r2SCAN gives the (100) surface of ScB3O6 (space group Ibam) a surface energy per unit area of 0.67 J/m^2. r2SCAN gives CaZnPb(20-23) surface (space group P6_3/mmc, No. 194) (remark: perhaps lowered by a distortion) a surface energy per unit area of 0.67 J/m^2. r2SCAN+rVV10 gives Na2Pb3Br8(20-25) surface (space group R-3m, No. 166) a surface energy per unit area of 0.20 J/m^2. r2SCAN+rVV10 gives the (001) surface of SrSc2O2 (space group I4/mmm) a surface energy per unit area of 0.81 J/m^2. r2SCAN gives InGa3O6(20-1) surface (space group Cm, No. 8) a surface energy per unit area of 0.90 J/m^2. r2SCAN gives Ag2HgGeTeSe3(101) surface (space group P1, No. 1) a surface energy per unit area of 0.21 J/m^2. r2SCAN+rVV10 gives GdRuIn5(101) surface (space group P4/mmm, No. 123) a surface energy per unit area of 1.29 J/m^2. r2SCAN predicts that beta-Mn3Al9Si(20-21) surface has a surface energy per unit area of 1.49 J/m^2. r2SCAN gives LiAg7Ta4Nb4O24(112) surface (space group I4mm, No. 107) a surface energy per unit area of 1.16 J/m^2. r2SCAN predicts that Ba3Bi2O8(10-11) surface (space group R-3m, No. 166) has a surface energy per unit area of 0.56 J/m^2. r2SCAN gives OsSi15C16(20-1) surface (space group Cm, No. 8) (remark: may be polar) a surface energy per unit area of 2.90 J/m^2. r2SCAN gives Sn2OF5(100) surface (space group C2/m, No. 12) a surface energy per unit area of 0.39 J/m^2. r2SCAN predicts that Ag8Ta3Nb4SbO24(105) surface (space group I4/mmm, No. 139) (remark: perhaps lowered by a distortion) has a surface energy per unit area of 1.07 J/m^2. r2SCAN gives Mn3Fe(001) surface (space group Immm, No. 71) a surface energy per unit area of 2.14 J/m^2. PBEsol predicts that the (010) surface of Sc3As2Se (space group Immm) has a surface energy per unit area of 0.70 J/m^2. r2SCAN gives Ni15BeSi24(0001) surface (space group P3m1, No. 156) (spin-unpolarized) a surface energy per unit area of 1.79 J/m^2.